compound; space group; method; remark; result
Ti2TaCu6; P6/mmm; MS2; -; atomic volume 13 Å^3/atom
Ac4N2Se3; C2/m; r²SCAN; doubtful: this method may have relaxed the cell to another structure than the given one; static εr 17